Crystal & Space group & System & Method & Remark & Result \\
\hline
AcMnTeO₆ & P312 & - & DFT-HSE06 & doubtful: the run may have ended in a false, metastable or unconverged electronic or spin state & theoretical E_gap 0.0 eV \\
CrCo₈ & I4/mmm & +2.4% uniaxial strain along [100] & HLE17 & - & net magnetic moment μ 1.9 Bohr magnetons per atom \\
PdSn₃Bi₃ & I4mm & - & DFT-r2SCAN & - & D(E) averaged from about 0.2 eV below to about 0.2 eV above EF 0.530 states/eV per atom \\
Sn2Pt2S3Se5 & Pm & - & r2SCAN+rVV10 & - & E_f -0.5 eV atom⁻¹ \\